Task: estimate the r²SCAN+U result for monoclinic Be₂NiAl₂GeO₈ (space group P2₁/m, no. 11).
Answer: density 4.59 g/cm³ and energy above competing phases 24 meV/atom

Task: estimate the r2SCAN result for tetragonal Rh₂CoSb.
Answer: density 11.02 g/cm³, energy above competing phases 37 meV/atom, cohesive energy 4.78 eV/atom and states at Fermi level 0.30 per eV per atom

Q: What does r2SCAN give for YMgPO2N2 (space group Pnma)?
A: The density is 3.98 g/cm³, the energy above competing phases is 110 meV/atom and the cohesive energy is 5.68 eV/atom.

Task: estimate the r²SCAN+U result for orthorhombic CsCuMo₃O₁₀ (space group Pna2₁, no. 33).
Answer: density 3.72 g/cm³ and energy above competing phases 43 meV/atom

Q: What does r2SCAN give for Nb6IrSn (space group Pm-3)?
A: The density is 10.13 g/cm³, the energy above competing phases is 46 meV/atom, the cohesive energy is 6.43 eV/atom and the states at Fermi level is 1.01 per eV per atom.

Task: estimate the r2SCAN result for tetragonal YPt₄Al (space group I4/mmm, no. 139).
Answer: density 15.25 g/cm³, energy above competing phases -9 meV/atom, cohesive energy 6.19 eV/atom and states at Fermi level 0.25 per eV per atom

Task: estimate the r2SCAN result for orthorhombic Zr₂Si₃As (space group Cmcm, no. 63).
Answer: density 5.41 g/cm³, energy above competing phases 25 meV/atom, cohesive energy 5.45 eV/atom and states at Fermi level 0.20 per eV per atom

Task: estimate the r2SCAN result for monoclinic KSc₂NbS₄ (space group P2/c, no. 13).
Answer: density 3.58 g/cm³, energy above competing phases 161 meV/atom, cohesive energy 5.10 eV/atom and states at Fermi level 0.54 per eV per atom

Q: What does r²SCAN+rVV10 give for orthorhombic CsPt₂Te₃ (space group Pmmn, no. 59)?
A: The density is 8.03 g/cm³, the energy above competing phases is 146 meV/atom, the cohesive energy is 3.96 eV/atom and the states at Fermi level is 0.46 per eV per atom.

Task: estimate the r2SCAN result for orthorhombic VNiPd (space group Pmmn, no. 59).
Answer: density 9.32 g/cm³, energy above competing phases 38 meV/atom, cohesive energy 4.71 eV/atom and states at Fermi level 0.66 per eV per atom

Task: estimate the r2SCAN result for tetragonal Ba₄As₂Te (space group I-42d, no. 122).
Answer: density 5.23 g/cm³, energy above competing phases -33 meV/atom and cohesive energy 3.90 eV/atom

Task: estimate the r2SCAN result for hexagonal Li₂PtSi₃ (space group P6₃/mmc, no. 194).
Answer: density 5.64 g/cm³, energy above competing phases -57 meV/atom, cohesive energy 4.33 eV/atom and states at Fermi level 0.03 per eV per atom

Q: What does r2SCAN give for Al3C (space group R-3m)?
A: The density is 2.90 g/cm³, the energy above competing phases is 119 meV/atom, the cohesive energy is 4.62 eV/atom and the states at Fermi level is 0.25 per eV per atom.

Q: What does r²SCAN+U give for monoclinic Mg₁₀Ni₅Sc₄O₂₁ (space group C2/m, no. 12)?
A: The density is 4.36 g/cm³ and the energy above competing phases is 48 meV/atom.

Q: What does r2SCAN give for orthorhombic Lu₂OF₄ (space group Pmc2₁, no. 26)?
A: The density is 8.51 g/cm³, the energy above competing phases is 17 meV/atom and the cohesive energy is 6.43 eV/atom.

Task: estimate the r²SCAN+rVV10 result for cubic Hg₃Te₂F₂ (space group I2₁3, no. 199).
Answer: density 8.40 g/cm³, energy above competing phases 61 meV/atom and cohesive energy 2.11 eV/atom